SrTiO₃ crystallized in a perovskite lattice, (111) film at +3% biaxial strain, space group Cc, pseudocubic axes a ≤ b ≤ c by LDA (remark: the same calculation in r2SCAN+rVV10 missed its lab check; the cell is polar, so this may be a frozen ferroelectric's response; r2SCAN+rVV10 missed a lab check of how strain shifts anatase's soft mode; omits the quantum motion that keeps real SrTiO3 non-polar) → soft-mode fraction of the ionic dielectric constant along a 0.29, soft-mode share of the c-axis lattice permittivity 0.48
rock-salt MgO with 4 Be for Mg in 16 formula units, one quasi-random cell, (001) film clamped to the lattice of VN, space group P1, pseudocubic axes a ≤ b by LDA (remark: the same calculation in r2SCAN+rVV10 missed its lab check; the film keeps a shear from its dopants' order; r2SCAN+rVV10 missed a lab check of how strain shifts anatase's soft mode) → soft-mode fraction of the ionic dielectric constant along a 0.10
rutile TiO2 with 1 La for Ti and 1 F for O in 8 formula units, lowest arrangement found, stress-free, space group P1, the ideal rutile cell's axes a ≤ b by r²SCAN+rVV10 (remark: this method missed its lab check; the rutile cell is partly reconstructed; the cell is polar, so this may be a frozen ferroelectric's response; undoped rutile TiO2 comes out much too soft) → soft-mode fraction of the ionic dielectric constant along a 0.26, fraction of the b-axis ionic permittivity due to the soft mode 0.22